| Compound | Symmetry | Theory | Result |
|---|---|---|---|
| BaRhZn2In | P4/mmm | r²SCAN | interband imaginary permittivity ε″ at 3 eV 12; interband imaginary permittivity ε″ at 5 eV 6.5 |
| Ta$_{6}$W | R$\bar{3}$, rhombohedral | r²SCAN | interband imaginary permittivity ε″ at 3 eV 16; interband imaginary permittivity ε″ at 5 eV 15 |
| CaGeSi | R$\bar{3}$m, rhombohedral | r²SCAN | interband imaginary permittivity ε″ at 3 eV 21; interband imaginary permittivity ε″ at 5 eV 11 |
| Li4Ag4Al | I4/mmm | r²SCAN | interband imaginary permittivity ε″ at 3 eV 6.2; interband imaginary permittivity ε″ at 5 eV 3.5 |
| Al$_{5}$GaRh$_{6}$ | Cmmm, orthorhombic | r²SCAN | interband imaginary permittivity ε″ at 0.5 eV 13; interband imaginary permittivity ε″ at 0.75 eV 21; interband imaginary permittivity ε″ at 1 eV 20; interband imaginary permittivity ε″ at 1.25 eV 19; interband imaginary permittivity ε″ at 1.5 eV 17; interband imaginary permittivity ε″ at 2 eV 13 |
| RuV$_{2}$ | I4/mmm, tetragonal | r²SCAN | interband imaginary permittivity ε″ at 0.5 eV 78; interband imaginary permittivity ε″ at 0.75 eV 34; interband imaginary permittivity ε″ at 1 eV 30; interband imaginary permittivity ε″ at 1.25 eV 25; interband imaginary permittivity ε″ at 1.5 eV 28; interband imaginary permittivity ε″ at 2 eV 36 |
| AuMn$_{2}$Zr$_{3}$ | P4/mmm, tetragonal | r²SCAN | interband imaginary permittivity ε″ at 0.5 eV 51; interband imaginary permittivity ε″ at 0.75 eV 36; interband imaginary permittivity ε″ at 1 eV 32; interband imaginary permittivity ε″ at 1.25 eV 25; interband imaginary permittivity ε″ at 1.5 eV 22; interband imaginary permittivity ε″ at 2 eV 18 |
| Y8Sn3Te4Se | R-3m | r2SCAN+rVV10 | interband imaginary permittivity ε″ at 3 eV 7.9; interband imaginary permittivity ε″ at 5 eV 8.2 |
| AgZn$_{2}$ | C2/m, monoclinic | r²SCAN | interband imaginary permittivity ε″ at 0.5 eV 67; interband imaginary permittivity ε″ at 0.75 eV 27; interband imaginary permittivity ε″ at 1 eV 13; interband imaginary permittivity ε″ at 1.25 eV 13; interband imaginary permittivity ε″ at 1.5 eV 11; interband imaginary permittivity ε″ at 2 eV 17 |
| Ag$_{6}$MgSr$_{2}$ | P$\bar{3}$m1, trigonal | r²SCAN | interband imaginary permittivity ε″ at 0.5 eV 95; interband imaginary permittivity ε″ at 0.75 eV 52; interband imaginary permittivity ε″ at 1 eV 33; interband imaginary permittivity ε″ at 1.25 eV 24; interband imaginary permittivity ε″ at 1.5 eV 18; interband imaginary permittivity ε″ at 2 eV 8.2 |
| Mo$_{13}$W$_{3}$ | Amm2, orthorhombic | r²SCAN | interband imaginary permittivity ε″ at 0.5 eV 20; interband imaginary permittivity ε″ at 0.75 eV 21; interband imaginary permittivity ε″ at 1 eV 21; interband imaginary permittivity ε″ at 1.25 eV 18; interband imaginary permittivity ε″ at 1.5 eV 21; interband imaginary permittivity ε″ at 2 eV 31 |
| Pt$_{6}$Sc$_{5}$Zr | Immm, orthorhombic | r²SCAN | interband imaginary permittivity ε″ at 3 eV 3.0; interband imaginary permittivity ε″ at 5 eV 19 |
| Sc3RuIn3Si2 | P-62m | r²SCAN | interband imaginary permittivity ε″ at 0.5 eV 12; interband imaginary permittivity ε″ at 0.75 eV 20; interband imaginary permittivity ε″ at 1 eV 30; interband imaginary permittivity ε″ at 1.25 eV 19; interband imaginary permittivity ε″ at 1.5 eV 20; interband imaginary permittivity ε″ at 2 eV 17 |
| Au$_{2}$ScZn$_{4}$ | P4$_{2}$/mnm, tetragonal | r²SCAN | interband imaginary permittivity ε″ at 3 eV 16; interband imaginary permittivity ε″ at 5 eV 5.2 |
| Cl$_{4}$CrIn$_{2}$ | I4/mmm, tetragonal | r2SCAN+U+rVV10 | interband imaginary permittivity ε″ at 0.5 eV 1.2; interband imaginary permittivity ε″ at 0.75 eV 2.0; interband imaginary permittivity ε″ at 1 eV 1.9; interband imaginary permittivity ε″ at 1.25 eV 0.90; interband imaginary permittivity ε″ at 1.5 eV 0.45; interband imaginary permittivity ε″ at 2 eV 0.48 |
| Hf$_{2}$In$_{5}$ | P4/mbm, tetragonal | r²SCAN | interband imaginary permittivity ε″ at 3 eV 20; interband imaginary permittivity ε″ at 5 eV 9.5 |
| CLa$_{2}$PdRu | P4/mmm, tetragonal | r²SCAN | interband imaginary permittivity ε″ at 0.5 eV 34; interband imaginary permittivity ε″ at 0.75 eV 25; interband imaginary permittivity ε″ at 1 eV 21; interband imaginary permittivity ε″ at 1.25 eV 19; interband imaginary permittivity ε″ at 1.5 eV 16; interband imaginary permittivity ε″ at 2 eV 16 |
| GeNb2Se6 | C2/m | r2SCAN+rVV10 | interband imaginary permittivity ε″ at 3 eV 9.8; interband imaginary permittivity ε″ at 5 eV 14 |
| ZrRh5Si | P4/mmm | r²SCAN | interband imaginary permittivity ε″ at 3 eV 21; interband imaginary permittivity ε″ at 5 eV 10 |
| Ga$_{4}$Ni$_{3}$PdY$_{2}$ | P$\bar{4}$m2, tetragonal | r²SCAN | interband imaginary permittivity ε″ at 3 eV 8.9; interband imaginary permittivity ε″ at 5 eV 6.8 |
| CaIn$_{7}$Pt$_{2}$ | I4/mmm, tetragonal | r²SCAN | interband imaginary permittivity ε″ at 0.5 eV 76; interband imaginary permittivity ε″ at 0.75 eV 44; interband imaginary permittivity ε″ at 1 eV 42; interband imaginary permittivity ε″ at 1.25 eV 34; interband imaginary permittivity ε″ at 1.5 eV 27; interband imaginary permittivity ε″ at 2 eV 20 |
| CInMgY$_{2}$ | P4/mmm, tetragonal | r²SCAN | interband imaginary permittivity ε″ at 0.5 eV 13; interband imaginary permittivity ε″ at 0.75 eV 18; interband imaginary permittivity ε″ at 1 eV 16; interband imaginary permittivity ε″ at 1.25 eV 16; interband imaginary permittivity ε″ at 1.5 eV 13; interband imaginary permittivity ε″ at 2 eV 12 |
| As$_{2}$Rh$_{5}$Y | Immm, orthorhombic | r²SCAN | interband imaginary permittivity ε″ at 0.5 eV 45; interband imaginary permittivity ε″ at 0.75 eV 38; interband imaginary permittivity ε″ at 1 eV 39; interband imaginary permittivity ε″ at 1.25 eV 39; interband imaginary permittivity ε″ at 1.5 eV 33; interband imaginary permittivity ε″ at 2 eV 23 |
| Ag$_{2}$La$_{8}$Ni | C2/m, monoclinic | r²SCAN | interband imaginary permittivity ε″ at 0.5 eV 99; interband imaginary permittivity ε″ at 0.75 eV 70; interband imaginary permittivity ε″ at 1 eV 53; interband imaginary permittivity ε″ at 1.25 eV 40; interband imaginary permittivity ε″ at 1.5 eV 35; interband imaginary permittivity ε″ at 2 eV 22 |